When AlF₃* on Al/Co-terminated CoAl(110) is calculated with r2SCAN+rVV10//rev-vdW-DF2 (remark: the same calculation in rev-vdW-DF2 missed its lab check on binding energies; the slab's lower magnetic state isn't used), the harmonic-oscillator adsorption free energy at 10 Pa, 200 °C is -0.78 eV, the harmonic-oscillator adsorption free energy at 10 Pa, 300 °C is -0.53 eV and the harmonic-oscillator adsorption free energy at 10 Pa, 400 °C is -0.28 eV.
When a beryllium interstitial defect in ordered Hf₀.₅Zr₀.₅O₂ [Pc] (alloy with ordered site occupancies, in the most stable geometry found along its diffusion pathway) is calculated with HSE06 hybrid DFT (remark: a rival form or path lies close; not checked against measurements), the minimum principal component of the elastic dipole tensor, charge state +2, Fermi level at the valence band maximum (positive for expansion) is -4.0 eV, the intermediate principal value of the elastic dipole tensor (positive = expansive) for charge state +2, Fermi level at the VBM is 5.6 eV and the largest principal value of the elastic dipole tensor in charge state +2 with the Fermi level at the VBM (positive for lattice expansion) is 15.2 eV.
We ran LC-ωPBE-D3(BJ)/SMD//B3LYP-D4 on the aqueous oxidation of the Si-Si bond of Si(GeH3)2(OH)-SiH3 (a cluster model of SiGe) by HO2⁻ (with 3 extra water molecules treated explicitly, 1 mol L⁻¹ etchant, oxidation via a multistep mechanism) (remark: this method missed its lab check) and found that its activation free energy at 25 °C (largest rise from the reactants or any earlier minimum) is 72.6 kJ/mol and its lg(k/s⁻¹) per bond from Eyring theory at 25 °C and c(etchant) = 1 mol/L is 0.1.
We ran HSE06 ΔSCF on r2SCAN geometries on Ta on Sn's site in rutile SnO2 [P42/mnm] (charge +1, atom: O with 1 Ta at 2.00 Å and 2 Sn at 2.11 to 2.12 Å, 2.0 Å from the defect) (remark: such values missed their lab check) and found that its O 1s binding energy shift with respect to the pristine bulk is 0.56 eV.
When a Mo atom (in ClMoO2; bonded to 2 O and Cl, and to O of the surface) of the adsorbed product of the step O-H* + MoO2Cl2 → O-MoO2Cl* + HCl on GaAs(110) with coadsorbed OH and H, one on each first-layer Ga and As atom, respectively (adsorbed at a surface density of 0.74 × 10¹⁴ per cm²) is calculated with PBEsol ΔSCF on r2SCAN+rVV10 geometries (remark: its lab check passed, but had no case like this; the surface is metastable, as it has a lower form; its calibration, in a metal, may not carry over; the product may have lower forms; less sure, as electrons probably drifted into a level that the hole pulls down; functionals disagree widely; less sure for a transition metal in a compound), the Mo 3d5/2 XPS peak position on a binding-energy scale zeroed at the adsorbate-free surface's vacuum level and calibrated with one measured line is 236.33 eV.
We ran r2SCAN meta-GGA on an In atom (bonded to 5 O; 3.56 Å from the defect) at an O vacancy (charge 0; the missing O was bonded to 2 In and 1 Zn; nearest metals In at 1.8 Å, Zn at 2.2 Å, In at 2.5 Å, Ga at 3.3 Å and In at 3.6 Å) in a-InGaZnO₄ (low density, 4.75 g/cc) (remark: not checked against measurements; a learned potential made the glass; includes a lasting rearrangement of the glass; with the core hole its sign may differ) and found that its In 1s XPS binding energy shift (initial-state approximation) referenced to the mean of all In sites in the defect-free film is 0.33 eV and its initial-state ΔBE(In 1s) vs. the same atom without the defect is 0.18 eV.
When the gas-phase ion-pair formation e⁻ + CrO2H(OiPr) → CrO2H⁻ + OiPr⁺ (rearranged) + e⁻ is calculated with r2SCAN-D4//ωB97X-D3(BJ) (remark: not checked against measurements; the double hybrid and the other functionals disagree), the thermodynamic threshold (T = 0 K) is 6.83 eV.
We ran rev-vdW-DF2//PBE0-D3(BJ) on the gas-phase reaction MoOBr3 → MoOBr2 + Br (remark: not checked against measurements) and found that its molar reaction enthalpy at 298 K is 300.4 kJ/mol.
When oxygen vacancy (V_O) in amorphous indium gallium zinc oxide with In:Ga:Zn = 5:1:6 (N = 162 atoms, sample 5) is calculated with HISS + transition-state theory with r2SCAN prefactors (remark: a learned potential made the glass; not checked against measurements), the log10 diffusion coefficient (cm²/s) of the defect with charge +2 at T = 100 °C is -16.8, the log10 diffusion coefficient (cm²/s) of the defect with charge +2 at T = 200 °C is -13.4, the log10 diffusion coefficient (cm²/s) of the defect with charge +2 at T = 300 °C is -11.2 and the log10 diffusion coefficient (cm²/s) of the defect with charge +2 at T = 400 °C is -9.7.
When Ge-O bond cleavage in Ge(OH)₃-OH by HF₂⁻ in aqueous solution (plus 3 explicit H2O, etchant conc. 1 M, proceeding associatively) is calculated with PBE0-D3(BJ)/SMD//B3LYP-D4 (remark: this method missed its lab check; the change with temperature is unreliable), the lg(k/s⁻¹) per bond from Eyring theory at 80 °C and c(etchant) = 1 mol/L is 6.8.
When wurtzite AlN co-doped with Zn (25% of cation sites) and W (8.33% of cation sites) (stress-free, Al₃₂Zn₁₂W₄N₄₈ SQS supercell, one configuration) is calculated with r2SCAN+rVV10, the effective coordination number of Al is 3.8, the mean bond length of aluminum atoms is 1.886 angstrom, the effective coordination number of W is 3.9, the mean bond length of tungsten atoms is 1.871 angstrom, the effective coordination number of Zn is 3.6 and the mean bond length of zinc atoms is 2.006 angstrom.
We ran B2GP-PLYP-D3(BJ)//ωB97X-D3(BJ) on the gas-phase dissociative ionization e⁻ + GaMeBr → GaMe + Br⁺ + 2 e⁻ (remark: not checked against measurements) and found that its thermodynamic threshold (T = 0 K) is 14.06 eV.
We ran ωB97M-V//ωB97X-D3(BJ) on the gas-phase reaction Hf(MeCp)2(CH3)2 + cyclo[NHSiH2NHSiH2] → Hf(cyclo[NSiH2NHSiH2])(MeCp)(CH3)2 + MeCpH (second reactant: a molecular model of a silazane ring of two Si; surface modeled: silicon nitride; MeCpH: 1-methylcyclopentadiene) (remark: not checked against measurements; a structure keeps a stray imaginary mode) and found that its enthalpy of activation at 298 K (singlet pathway, from separated reactants) is 122.5 kJ/mol.
We ran rev-vdW-DF2 on r2SCAN+rVV10 geometries on the reaction Si-O + HF → Si-F + H-O of one molecule with one Si-O bond in SiO₂ (amorphous, low density) (lowest of all such bonds tested) (remark: the same calculation in r2SCAN+rVV10 missed its lab check on reaction energies; the glass is a bond-switching model) and found that its energy change on reaction, starting from the free gas and the gas-free glass (negative when favoured) is -0.69 eV.
When the unimolecular decomposition MnO₂F⁻ → O⁻ + MnOF in vacuum is calculated with ωB97M-V//ωB97X-D3(BJ) (remark: not checked against measurements; unsure, as CCSD(T) disagrees; the double hybrid and the other functionals disagree; a ground state's spin is unsure; spin-contaminated), the fragmentation energy at 0 K is 5.20 eV.
We ran PBEsol + non-self-consistent spin-orbit coupling on rescaled r2SCAN geometries on a free-standing [110] nanowire (d = 0.49 nm) of rhodium aluminide [Pm-3m] (wire stoichiometry Al₃Rh₃, 6 atoms in the 1D unit cell) and found that its N(EF) (with broadening, EF within the gap) is 0.0669 states/(eV atom).